wurtzite AlN [P63mc], Sb on N's site, charge +3, spin 3/2, about C3v symmetry, nucleus: Al with 4 N at 1.87 to 1.98 Å, 1 Sb at 2.54 Å and 3 Al at 2.55 Å, 2.54 Å from the atom with the most spin
functional: PBEsol on HSE06 geometries
remark: the ground state is unsure; the isotropic part lacks core polarization
²⁷Al isotropic hyperfine coupling constant: -6.68 MHz
²⁷Al dipolar hyperfine coupling b (A∥ = a_iso + 2b): 1.09 MHz

alpha-Al2O3 [R-3c], pair made of Mg replacing Al and Hf replacing Al, charge -1, spin 1/2, about C3 symmetry, nucleus: Al with 6 O at 1.82 to 2.00 Å, 2.9 Å from the atom with the most spin, mean of 3 alike
functional: hybrid DFT (HSE06)
remark: the isotropic part lacks core polarization
²⁷Al isotropic hyperfine coupling constant: 13.2 MHz
²⁷Al dipolar hyperfine coupling b (A∥ = a_iso + 2b): 0.49 MHz